Simulation summary

InGaZnO4 in a low-density amorphous state at 4.75 g/cm³, Zn atom (with a share of the trapped electrons; neighbours O at 1.85 and 2.05 Å; nearest metal In at 2.53 Å; 2.18 Å from the defect) at an O vacancy (charge 0; the missing O was bonded to 1 In and 2 Zn; nearest metals In at 2.0 Å, Zn at 2.2 Å, Zn at 2.6 Å, Ga at 3.1 Å and Ga at 3.3 Å) / r2SCAN ΔSCF (remark: not checked against measurements; a learned potential made the glass; includes a lasting rearrangement of the glass) / Zn 2p core-level shift (CLS) from the mean Zn binding energy in the pristine film: 0.39 eV
amorphous multicomponent oxide with In, Ga and Zn cations in a mole ratio of 5:1:6, Zn atom (neighbours O at 1.94, 1.95, 1.97 and 2.23 Å; nearest metal Zn at 3.03 Å; 2.9 Å from the defect) at interstitial H (charge +1; as a hydroxyl; nearest metals Zn at 2.6 Å, Zn at 2.6 Å, In at 2.6 Å, Zn at 2.8 Å and Zn at 2.8 Å) / r2SCAN ΔSCF (remark: not checked against measurements; a learned potential made the glass; includes a lasting rearrangement of the glass; without the cell's charged background, about 0.2 eV higher per unit of positive charge) / Zn 2p core-level shift (CLS) from the mean Zn binding energy in the pristine film: 0.12 eV
ZnO, nitrogen interstitial, charge +3, atom: Zn with 4 O at 1.84 to 2.16 Å and 1 Zn at 2.75 Å, 2.6 Å from the defect / PBEsol ΔSCF on r2SCAN geometries (remark: such values missed their lab check, which had only other elements; metastable, as the same atoms form a lower defect) / Zn 2p core-level binding energy shift from the defect-free crystal: 2.20 eV
amorphous multicomponent oxide with In, Ga and Zn cations in a mole ratio of 2:2:1, Zn atom (neighbours O at 1.87, 1.98, 2.02 and 2.03 Å; nearest metal Zn at 3.08 Å), defect-free quenched configuration #1 / HSE06 ΔSCF on r2SCAN geometries (remark: not checked against measurements; a learned potential made the glass) / Zn 2p core-level shift (CLS) from the mean Zn binding energy in the pristine film: -0.03 eV
amorphous multicomponent oxide with In, Ga and Zn cations in a mole ratio of 2:1:2, Zn atom (with a share of the trapped electrons; neighbours O at 2.02, 2.07 and 2.08 Å; nearest metal Zn at 2.51 Å; 1.6 Å from the defect) at an O vacancy (charge 0; the missing O was bonded to 2 In and 2 Zn; nearest metals Zn at 1.6 Å, Zn at 1.7 Å, In at 1.9 Å, In at 2.6 Å and Ga at 3.4 Å) / LAK ΔSCF on r2SCAN geometries (remark: not checked against measurements; a learned potential made the glass) / Zn 2p core-level shift (CLS) from the mean Zn binding energy in the pristine film: 0.20 eV
a-In-Zn-O (cation ratio In:Zn = 1:3), Zn atom (neighbours O at 1.93, 1.94 and 2.04 Å; H at 1.59 Å; nearest metal Zn at 2.64 Å; 1.59 Å from the defect) at an O vacancy holding two H (charge 0; as two H on metals; the missing O was bonded to 2 In and 2 Zn; nearest metals Zn at 1.9 Å, Zn at 2.3 Å, In at 2.4 Å, In at 2.6 Å and Zn at 2.7 Å) / r2SCAN ΔSCF (remark: not checked against measurements; a learned potential made the glass; includes a lasting rearrangement of the glass) / Zn 2p core-level shift (CLS) from the mean Zn binding energy in the pristine film: 0.18 eV
amorphous In-Ga-Zn oxide (In:Ga:Zn = 1:3:6), Zn atom (neighbours O at 1.90, 1.94 and 2.08 Å; H at 1.72 Å; nearest metal In at 2.84 Å; 1.72 Å from the defect) at an O vacancy holding two H (charge 0; as two H on metals; the missing O was bonded to 1 In, 1 Ga and 1 Zn; nearest metals Ga at 2.2 Å, Zn at 2.2 Å, In at 2.3 Å, Zn at 3.3 Å and Zn at 3.5 Å) / LAK ΔSCF on r2SCAN geometries (remark: not checked against measurements; a learned potential made the glass) / Zn 2p core-level shift (CLS) from the mean Zn binding energy in the pristine film: 0.16 eV